First-principles data

Formula	Symmetry	Case	Method	Remark	Result
low-density a-InGaZnO4 (5.53 g/cm³) with interstitial H	-	168-atom supercell, sample 8	HSE06 (relaxed in HSE06)	a learned potential made the glass; not checked against measurements; the RPA puts such levels lower in energy	transition level below conduction band (+1/-1, between each charge's most stable site, counting only the hydride at -1) -0.69 eV; transition level below conduction band (+1/-1, between each charge's most stable site) -0.31 eV
amorphous In-Zn oxide (In:Zn = 1:5)	-	Zn atom (bonded to 4 O at 1.93 to 1.99 Å), defect-free, quenched sample 1	HSE06 on r²SCAN geometries	such values missed their lab check; a learned potential made the glass	quadrupole coupling C_Q of ⁶⁷Zn 15.4 MHz
gas-phase bond fission of InCl2I yielding InClI + Cl	-	-	CCSD(T)//ωB97X-D3(BJ)	not checked against measurements	bond dissociation energy at 0 K 3.64 eV
iridium monosilicide	Pnma	interstitial O (O_i) diffusion, along the [010] axis of most rapid transport, exposed to H2O and H2 at 1 bar each, treated as a dilute solid solution with no compound precipitation	r²SCAN + harmonic transition-state theory	not checked against measurements; one hop wasn't confirmed by a DFT saddle, so a barrier may be higher	log10 of the permeability in atoms/(m s) (100 °C) -17.0; log10 of the permeability in atoms/(m s) (400 °C) -0.6; log10 of the permeability in atoms/(m s) (800 °C) 7.2
tetragonal (P42/nmc) ZrO2 with La on 6.25% of the cation sites, compensating vacancies on 1.56% of the O sites and uncompensated vacancies on 3.12% of the O sites	-	stress-free, one quasi-random Zr30La2O61 cell	DFT-LDA	not checked against measurements	shortest edge of the pseudocubic cell 5.060 Å; middle edge of the pseudocubic cell 5.067 Å; longest edge of the pseudocubic cell 5.128 Å
chlorinated (-111) surface of monoclinic HfO2 with terminal and bridging Cl coverages of 2.3 and 6.9 nm⁻², respectively	-	reaction Cl* + MoOCl4 → MoOCl5* (bound by one of its O in the place of that Cl), 1.31 nm² supercell, gas pressure 10 Pa	transition-state theory on HSE06-D3(BJ)//r²SCAN+rVV10	r2SCAN+rVV10 missed its lab check on sticking probabilities; includes the strain of a crowded layer	Arrhenius activation energy of the reaction from the adsorbed state (250 °C) 0.92 eV; log10 of the rate constant of the reaction from the adsorbed state in s⁻¹ (250 °C) 2.6; log10 of the reverse rate constant in s⁻¹ (250 °C) 9.7; log10 of the forward rate per site in s⁻¹, ignoring the reverse reaction (250 °C) -3.0
Ce-substituted Pca2₁ Hf0.5Zr0.5O2, 6.25% of cation sites	-	(001)-oriented film, ε = -1% (biaxial), one Hf15Zr15Ce2O64 special quasirandom structure, monodomain, x1 along the long cell axis, x3 along P referenced to fluorite	DFT-LDA	not checked against measurements	elastic constant C44 89 GPa; elastic constant C55 96 GPa; elastic constant C66 138 GPa
bare Ru(0001) surface	-	Si atom (in C2H6FSi; bonded to F and 2 C, and to Ru of the surface) of reacted SiMe3F (split into C2H6FSi (on Ru) and CH3 (on Ru)), adsorbed at an areal density of 0.99/nm²	RPBE ΔSCF on r²SCAN+rVV10 geometries	not checked against measurements; other products may be lower	core-level Si 2p3/2 binding-energy shift (relative to Si bonded to F and 3 C in gaseous SiMe3F, after adding the adsorbate-free surface's work function) -1.66 eV
Si42C10O64 model of amorphous silicon oxycarbide containing 9 at.% carbon and no hydrogen	-	reaction Si-O + H2 → Si-H + H-O of one molecule with one Si-O bond, attack at the Si of one SiO4 unit, 1.61 Å bond taken as typical, leaving O shared by 2 Si with a bridging angle of 129°	transition-state theory on r²SCAN+rVV10	not checked against measurements; the glass is a bond-switching model; may be several orders of magnitude too high; the attacked bond doesn't fully break; no tunnelling or back reaction	log10 of the rate constant in s⁻¹ (once the molecule is beside the bond, 25 °C) -26.0; log10 of the rate per bond in s⁻¹ (in equilibrium with the gas at 1 bar, 25 °C) -38.6
reaction Al(CH3CH(CH2)CH3)3Br* → Al(CH3CH(CH2)CH3)2Br* + CH3CH(CH2)CH3* on Al-terminated γ-TiAl(110)	-	-	harmonic transition-state theory on r²SCAN+rVV10//rev-vdW-DF2	the same calculation in rev-vdW-DF2 missed its lab check on barriers; no saddle was found on the path; the slab's lower magnetic state isn't used	log10 of the forward rate constant in s⁻¹ (200 °C) 7.6; log10 of the forward rate constant in s⁻¹ (300 °C) 8.8; log10 of the forward rate constant in s⁻¹ (400 °C) 9.6; log10 of the backward rate constant in s⁻¹ (300 °C, per site at unit coverages) 5.5
gaseous CoMe(CO)2⁺	-	doublet, cation of: dicarbonyl(methyl)cobalt	ωB97M-V//ωB97X-D3(BJ)	a ground state's spin is unsure	electronic energy of the quartet relative to the doublet 0.04 eV
aqueous cleavage of the Si-O bond of Si(CH2NH2)(OH)2-OSiH3 (a cluster model of a low-k film or a silane's monolayer) by F⁻	-	3 additional explicit H₂O, etchant at 1 mol L⁻¹, associative reaction path	ωB97M-V/C-PCM//B3LYP-D4	this method missed its lab check	Gibbs energy barrier at 25 °C (largest rise from the reactants or any minimum reached first) 39.1 kJ/mol; log10 of the Eyring rate per bond in s⁻¹ (25 °C, 1 mol/L of etchant) 5.9
amorphous Si40O70 (SiOₓ, x = 1.75)	-	one Ar atom, closest guest–host pair Ar···O at 2.62 Å, in one cell's bottleneck, bounded by a ring of 7 Si plus 6 O and centred 2.17 Å from the nearest atom of the glass without the guest	r²SCAN on r²SCAN+rVV10 geometries	not checked against measurements; the glass is a bond-switching model	barrier to permeation (highest point of the easiest path through the glass, relative to the free gas) 1.62 eV; barrier to diffusion (highest point of the easiest path through the glass, relative to the lowest site) 1.71 eV
bare anatase TiO2(101)	-	ordered monolayer of the carboxylic acid C5H10O2 (R-COOH → RCOO* + H*, R = butyl, H* on a surface anion), 2.58 molecules per nm², 1 per cell	optB88-vdW on rev-vdW-DF2 geometries	this kind of calculation missed its lab check; such changes were mostly too negative	change in work function on coating (the step in the vacuum level, with no band bending) -1.30 eV
antipolar Pbca HfO2 doped with 6.25 cat.% Si that successively fills adjacent cation planes perpendicular to the b axis of the polar phase	-	no applied stress or strain, modeled with a Hf30Si2O64 cell	HSE06 on r²SCAN+rVV10 geometries	not checked against measurements	energy relative to the polar Pca21 phase 24.2 meV per formula unit
S-doped Σ13 (510)[001] symmetric tilt grain boundary of bcc Mo	-	1.32 at/nm² of solute	DFT (PBEsol)	the same calculation in r2SCAN missed its lab check	segregation energy from its most stable site in bulk Mo (negative if bound) (most stable site) -2.71 eV
pristine NiAl (110) facet	-	surface Ni atom (bonded to H, 6 Al and 4 Ni; 0.1 Å below the adsorbate-free surface's top heavy atom) beside reacted GeH4 (split into GeH3 (on Ni) and H (on Ni)), adsorbed at an areal density of 1.08/nm²	r²SCAN+rVV10	other products may be lower	bond length Ni-H 1.67 Å; shortest bond length Ni-Al 2.40 Å; longest bond length Ni-Al 2.51 Å; shortest bond length Ni-Ni 2.79 Å; longest bond length Ni-Ni 2.85 Å
the reaction CH3NH2* → CH2NH2* + H* on Si-terminated tetragonal MoSi2(112)	-	-	harmonic transition-state theory on r²SCAN+rVV10//rev-vdW-DF2	the same calculation in rev-vdW-DF2 missed its lab check on barriers; the barrier may be too low, as DFT didn't follow the whole path	log10 of the forward rate constant in s⁻¹ (200 °C) -5.3; log10 of the forward rate constant in s⁻¹ (300 °C) -2.1; log10 of the forward rate constant in s⁻¹ (400 °C) 0.2; log10 of the backward rate constant in s⁻¹ (300 °C, per site at unit coverages) -1.9; log10 of the reaction probability per collision from the gas (300 °C) -7.1
bare Ru(0001) versus methylated amorphous SiO2 (SiOCH model) with 2.8 Si-CH3 per nm² and 1.4 OH per nm²	-	initial uptake of tricarbonyl(trimethylenemethane)ruthenium after the inhibitor N,N-dimethylaniline (100 Pa; a layer with a one-molecule gap in each cell wherever it stays), P_prec = 10 Pa	transition-state theory on optB88-vdW//r²SCAN+rVV10 (no better than guessing on published processes)	r2SCAN+rVV10 missed its lab check on sticking probabilities; first steps on ideal surfaces, not a film's selectivity; one patch of a glass that a learned potential made; the limits are for a further step that takes 1 s or no time; the slab may have a lower form; this approach missed its lab check on selectivity; uptake on Ru(0001) may be too high; uptake on SiOCH may be too low	lower limit of log10 of the uptake rate on Ru(0001) over that on SiOCH (250 °C) 7.5; lower limit of log10 of the uptake rate on Ru(0001) over that on SiOCH (350 °C) 7.0; upper limit of log10 of the uptake rate on Ru(0001) over that on SiOCH (250 °C) 9.1; upper limit of log10 of the uptake rate on Ru(0001) over that on SiOCH (350 °C) 10.5
the gas-phase reaction MoOF4 + SiH3NHSiH3 → MoO(N(SiH3)2)F3 + HF	-	second reactant: a molecular model of an imide bridge; surface modeled: silicon nitride	ωB97X-D3(BJ) (ωB97X-V for some structures)	-	activation entropy at 298 K and 1 bar (from separated reactants, singlet path) -193.1 J/(mol K); zero-point contribution to the activation enthalpy (from separated reactants, singlet path) -4.3 kJ/mol
gas-phase reaction SiH2(NMe2)2 → SiH(NMe2)2 + H	-	-	PBE0-D3(BJ)	-	bond dissociation enthalpy at 298 K 364.9 kJ/mol; reaction entropy at 298 K and 1 bar 124 J/(mol K)
the reaction CCCC* → CCC* + C* on Si-terminated Mo3Si(110)	-	-	harmonic transition-state theory on r²SCAN+rVV10//rev-vdW-DF2	the same calculation in rev-vdW-DF2 missed its lab check on barriers	log10 of the forward rate constant in s⁻¹ (200 °C) -7.6; log10 of the forward rate constant in s⁻¹ (300 °C) -3.9; log10 of the forward rate constant in s⁻¹ (400 °C) -1.2; log10 of the backward rate constant in s⁻¹ (300 °C, per site at unit coverages) 5.0
amorphous In-Zn-O with In:Zn = 2:1	-	O atom (bonded to 3 In and 1 Zn; 3.92 Å from the defect) at an O vacancy holding one H (charge -1; as H on metal; the missing O was bonded to 3 In; nearest metals In at 2.0 Å, In at 2.0 Å, In at 2.2 Å, In at 3.3 Å and In at 3.8 Å)	r2SCAN meta-GGA	not checked against measurements; a learned potential made the glass; the structure isn't a minimum in HSE06; it may ionize in a larger cell; metals trap two of the electrons, and in HSE06 such forms are almost never as stable as charge +1; includes a lasting rearrangement of the glass; without the cell's charged background, about 0.2 eV higher per unit of positive charge; with the core hole its sign may differ	initial-state O 1s binding-energy shift (relative to its element's mean in the defect-free film) 0.02 eV; initial-state O 1s binding-energy shift (relative to the same atom without the defect) -0.05 eV
aqueous equilibrium [WO4]²⁻ + Cl⁻ + H2O + H⁺ ⇌ [WO2Cl(OH)3]²⁻	-	-	PBE0-D3(BJ)/SMD//B3LYP-D4 with no outer waters and a literature proton hydration energy	not checked against measurements, and ωB97M-V/SMD's mean absolute error on binding constants is 8.1 log units	log10 of the equilibrium constant at 25 °C 4.6